Simulation summary

electron-impact ion-pair formation from gas-phase SeH(CF₃) producing SeH⁻ and CF₃⁺ / PBE0-D3(BJ)//ωB97X-D3(BJ) (remark: not checked against measurements) / thermochemical threshold at 0 K: 9.63 eV
gas-phase dissociative ionization e⁻ + HfCp2F → HfCpF⁺ + Cp + 2 e⁻ / ωB97M-V//ωB97X-D3(BJ) (remark: not checked against measurements) / thermochemical threshold at 0 K: 10.99 eV
dissociation of an isolated GaH₃(PH₃) molecule into GaH₂(PH₃) and H⁻ upon capture of a free electron / ωB97M-V//ωB97X-D3(BJ) (remark: not checked against measurements) / thermochemical threshold at 0 K: 2.68 eV
dissociative electron ionisation of an isolated TiO(OH)₂ molecule giving neutral Ti(OH)₂, O⁺ and 2 outgoing electrons / r²SCAN-D4//ωB97X-D3(BJ) (remark: not checked against measurements) / thermochemical threshold at 0 K: 20.77 eV
the gas-phase ion-pair formation e⁻ + BiOCl → BiCl⁺ + O⁻ + e⁻ / CCSD(T)//ωB97X-D3(BJ) (remark: not checked against measurements) / thermochemical threshold at 0 K: 10.29 eV
the gas-phase dissociative electron attachment e⁻ + AsCl2(NHtBu) → AsCl(NHtBu) + Cl⁻ / PBE0-D3(BJ)//ωB97X-D3(BJ) (remark: not checked against measurements) / thermochemical threshold at 0 K: -0.19 eV
gas-phase electron-impact dissociative ionization e + VOBr₂ → VBr₂⁺ + O + 2e / ωB97M-V//ωB97X-D3(BJ) (remark: not checked against measurements; unsure, as CCSD(T) disagrees) / thermochemical threshold at 0 K: 14.46 eV
gas-phase reaction e + Ru(CO)(PF₃) → CO⁺ + Ru(PF₃) + 2e / ωB97M-V//ωB97X-D3(BJ) (remark: not checked against measurements; a ground state's spin is unsure) / thermochemical threshold at 0 K: 15.77 eV
gas-phase dissociative electron attachment e⁻ + GeMe3(NC4H8) → GeMe2(NC4H8) + CH3⁻, ligand: pyrrolidino / r²SCAN-D4//ωB97X-D3(BJ) (remark: not checked against measurements) / thermochemical threshold at 0 K: 3.12 eV
gas-phase electron-impact dissociative ionization e + SOBr → SBr⁺ + O + 2e / r²SCAN-D4//ωB97X-D3(BJ) (remark: not checked against measurements) / thermochemical threshold at 0 K: 14.15 eV
gas-phase electron-impact dissociative ionization e + CoBr(CO)₃ → Co(CO)₃⁺ + Br + 2e / r²SCAN-D4//ωB97X-D3(BJ) (remark: not checked against measurements; a ground state's spin is unsure) / thermochemical threshold at 0 K: 10.69 eV
reaction Rh(SiH₃)(CO)₄(g) + e⁻ → Rh(SiH₃)(CO)₃⁺(g) + CO(g) + 2e⁻ / ωB97M-V//ωB97X-D3(BJ) (remark: not checked against measurements; far from the other functionals) / thermochemical threshold at 0 K: 8.73 eV
the gas-phase ion-pair formation e⁻ + GeMe(NH2)3 → GeMe(NH2)2⁺ + NH2⁻ + e⁻ / r²SCAN-D4//ωB97X-D3(BJ) (remark: not checked against measurements) / thermochemical threshold at 0 K: 8.92 eV
electron-induced heterolytic cleavage ZrCl₃(NSi₂H₆) → ZrCl₂(NSi₂H₆)⁺ + Cl⁻ with isomerization of the cation in the gas phase / ωB97M-V//ωB97X-D3(BJ) (remark: not checked against measurements) / thermochemical threshold at 0 K: 7.82 eV
gas-phase dissociative ionization e⁻ + HfCp(NH2) → HfCp⁺ + NH2 + 2 e⁻ / B2GP-PLYP-D3(BJ)//ωB97X-D3(BJ) (remark: not checked against measurements; a ground state's spin is unsure) / thermochemical threshold at 0 K: 10.46 eV
polar dissociation of an isolated SiF₃(NH₂) molecule to SiF₂(NH₂)⁺ and F⁻ by electron impact / CCSD(T)//ωB97X-D3(BJ) (remark: not checked against measurements) / thermochemical threshold at 0 K: 11.27 eV
the gas-phase ion-pair formation e⁻ + GeMeI2 → GeMeI⁺ + I⁻ + e⁻ / PBE0-D3(BJ)//ωB97X-D3(BJ) (remark: not checked against measurements) / thermochemical threshold at 0 K: 6.99 eV
gas-phase dissociative electron attachment e⁻ + EtOH → CH2OH + CH3⁻, parent molecule: ethanol / B2GP-PLYP-D3(BJ)//ωB97X-D3(BJ) (remark: not checked against measurements) / thermochemical threshold at 0 K: 3.63 eV
dissociation of an isolated SnF₄(NH₃) molecule into SnF₃(NH₃) and F⁻ upon capture of a free electron / B2GP-PLYP-D3(BJ)//ωB97X-D3(BJ) (remark: not checked against measurements) / thermochemical threshold at 0 K: 1.39 eV
gas-phase dissociative electron attachment e⁻ + SnCl2(OtBu) → SnCl2 + OtBu⁻ / PBE0-D3(BJ)//ωB97X-D3(BJ) (remark: not checked against measurements) / thermochemical threshold at 0 K: -0.29 eV
the gas-phase dissociative ionization e⁻ + YCl2(NHMe) → YCl2⁺ + NHMe + 2 e⁻ / PBE0-D3(BJ)//ωB97X-D3(BJ) (remark: not checked against measurements) / thermochemical threshold at 0 K: 10.46 eV
gas-phase dissociative electron attachment e⁻ + SnMe(SiH3) → Sn(SiH3)⁻ + CH3 / PBE0-D3(BJ)//ωB97X-D3(BJ) (remark: not checked against measurements) / thermochemical threshold at 0 K: 0.64 eV
the gas-phase dissociative electron attachment e⁻ + Ru(allyl)2(CO) → Ru(allyl)(CO)⁻ + allyl / B2GP-PLYP-D3(BJ)//ωB97X-D3(BJ) (remark: not checked against measurements; a ground state's spin is unsure) / thermochemical threshold at 0 K: 1.69 eV
reaction BCl₃(PH₃)(g) + e⁻ → BCl₃⁺(g) + PH₃(g) + 2e⁻ / ωB97M-V//ωB97X-D3(BJ) (remark: not checked against measurements) / thermochemical threshold at 0 K: 11.58 eV